Calculated properties

According to PET-OMAD-S (machine-learned potential), a sheet of Sn3S2Se3Te (space group Cm) (1 layer) (remark: doubtful: it includes the strain energy of another functional's geometry) has a formation energy per atom of -0.3 eV atom⁻¹.

According to DFT-PBEsol, a neutral Sb-on-Ga antisite defect (site 4 of 4) in monoclinic Ga4Al3Sb7 (space group Cm, no. 8) (42-atom cell) has a mean radial shift ⟨Δr⟩ of the defect's first neighbours (negative if inward) of 0.263 Å and a greatest distance moved by any host atom of 0.291 Å.

At the PBE+D3(BJ) level, a sheet of trigonal ordered Hf0.75Zr0.25S2 (space group P-3m1, no. 164) (1 layer) shows a calculated minimum direct band gap of 1.149 eV.

At the WC level, the (1 1 0) face of cubic SrCd (space group Pm-3m, no. 221) (16.9 Å film) shows a N(E) within ~0.2 eV of E_F of 0.885 states/eV per atom.

According to HSE06@PBE, the (11-20) face of trigonal LaYO3 (space group P3m1, no. 156) (7.6 Å film) has a conduction band minimum below the vacuum level of 1.1 eV.

According to BLYP, the (11-20) surface of MgAg (space group R-3m) (6.0 Å film) has a N(E) within ~0.2 eV of E_F of 0.387 states/eV per atom.

According to MACE-MPA-0 (machine-learned potential), hexagonal Ca4Sb2Se (space group P-6m2, no. 187) has a volume per atom of 35 A^3/atom.

At the HSEsol level, the (1 0 0) face of orthorhombic TiSiO4 (space group Cmmm, no. 65) (9.4 Å film) shows a conduction band minimum below the vacuum level of 6.5 eV.

According to DFT (LDA), rhombohedral InAlO3 (space group R3c, no. 161) has an orientationally averaged effective hole mass (harmonic average) of 2.707 m0.

According to DFT-PBEsol, the (10-10) face of trigonal Ta2NbC3 (space group P-3m1, no. 164) (10.9 Å film) has an avg. NN distance r_NN of 2.114 Å, a z_max − z_min of the slab's atomic positions of 9.676 Å and a minimum nearest-neighbour distance of 2.011 Å.

At the DFT (LDA) level, substitutional Zn on the Al site in tetragonal ordered Ga0.6Al0.4N (space group I-4m2, no. 119) (10% Zn) (remark: doubtful) shows a M_tot per cell of 0.494 Bohr magnetons and a largest local spin magnetic moment μ_spin of 0.065 Bohr magnetons.

According to DFT-r2SCAN, orthorhombic ordered Cd0.5Hg0.5IrO3 (space group Amm2, no. 38) (remark: doubtful: it includes the strain energy of another functional's geometry) has a formation energy per atom of -0.7 eV atom⁻¹.